Q: What does r2SCAN meta-GGA give for B_Ta substitutional defect in amorphous Cu₅₀Ta₅₀ (mean across local environments, one per site) (remark: this method missed its lab check; a learned potential made the glass; other atoms move most in some hops; some hops don't start from their lowest state; some hops differ from the host atom's; only 1 site gave a value; sites were chosen for an easy hop of the host's atom)?
A: The vacancy-assisted diffusion activation energy measured from the Ta self-diffusion value (difference of migration barriers, less the binding to the vacancy) is 0.56 eV.

Task: estimate the PBEsol on r²SCAN geometries result for Si_Ta substitutional defect in amorphous Ni₅₀Ta₅₀ (mean across local environments, one per site) (remark: the same calculation in r2SCAN missed its lab check; a learned potential made the glass; some hops differ from the host atom's; only 2 sites gave a value; sites were chosen for an easy hop of the host's atom).
Answer: vacancy-assisted diffusion activation energy measured from the Ta self-diffusion value (difference of migration barriers, less the binding to the vacancy) 0.52 eV

Q: What does PBEsol on r²SCAN geometries give for Sb_Ta substitutional defect in amorphous Cu₅₀Ta₅₀ (mean across local environments, one per site) (remark: the same calculation in r2SCAN missed its lab check; a learned potential made the glass; only 2 sites gave a value; sites were chosen for an easy hop of the host's atom)?
A: The vacancy-assisted diffusion activation energy measured from the Ta self-diffusion value (difference of migration barriers, less the binding to the vacancy) is -0.41 eV.

Task: estimate the RPBE on r²SCAN geometries result for Nb_Ta substitutional defect in amorphous Ni₅₀Ta₅₀ (mean across local environments, one per site) (remark: the same calculation in r2SCAN missed its lab check; a learned potential made the glass; only 1 site gave a value; sites were chosen for an easy hop of the host's atom).
Answer: vacancy-assisted diffusion activation energy measured from the Ta self-diffusion value (difference of migration barriers, less the binding to the vacancy) -0.08 eV

Q: What does RPBE on r²SCAN geometries give for Nb_Ta substitutional defect in amorphous Ir₄₅Ta₅₅ (mean across local environments, one per site) (remark: the same calculation in r2SCAN missed its lab check; a learned potential made the glass; only 2 sites gave a value; sites were chosen for an easy hop of the host's atom)?
A: The vacancy-assisted diffusion activation energy measured from the Ta self-diffusion value (difference of migration barriers, less the binding to the vacancy) is -0.12 eV.